{"formula": "As2Cs4MnS8 (001) surface", "sg": "P-1", "case": "Cs-terminated, with MnS beneath", "xc": "r²SCAN+rVV10", "surface energy [J/m2]": 0.30}
{"formula": "Ba2MgGa2P4", "sg": "C2/m", "case": "Ga on Mg's site", "xc": "r²SCAN with HSE06 band edges", "transition level above valence band (+1/0) [eV]": 0.90, "transition level below conduction band (+1/0) [eV]": 0.01}